WC gives Mg2CuAg3 (space group R-3m) a density of states N(E) averaged over approximately EF ± 0.4 eV of 0.385 states/eV per atom. PBE predicts that NiAs-type aluminum arsenide(11-20) (thickness t = 9.4 Å) has a density of states N(E) averaged over approximately EF ± 0.4 eV of 0.253 states/eV per atom.